Computed values

WC predicts that tetragonal ordered Mg2Si0.5Ge0.5 (space group P4/mmm, no. 123) has a Debye temperature derived from elastic moduli of 508.5 K.

GGA-PBEsol gives tetragonal ordered Zn0.5Cd0.5S (space group P-4m2, no. 115) a Debye temperature derived from elastic moduli of 273.9 K.